Pt4Sn3Zn3 (P2/m, No. 10) by DFT-PBE → mean density of states in a window of roughly ±0.2 eV centred on EF 0.280 states/eV per atom
γ-CuI (F-43m, No. 216), +2% biaxial (111) strain at constant perpendicular cell length by DFT-PBE → average nearest-neighbour interatomic distance 2.672 Å, distance from iodine to the closest atom in its first coordination shell 2.672 Å, first-shell I bond distance (max.) 2.684 Å